Calculated properties

1. elemental silicon, Ru at an interstitial site (Ruᵢ), neutral defect with 2 unpaired electrons, concentration 1 × 10²⁰ cm⁻³: PBEsol (partly with r2SCAN force constants) + T-matrix and Boltzmann transport (remark: the same calculation in r2SCAN missed its lab check; leaves out scattering by the defect's spin or reorientation; from a small supercell, whose images affect the defect strongly) reduction in lattice thermal conductivity at room temperature 57 %, defect-induced thermal resistivity at room temperature 10 m K/kW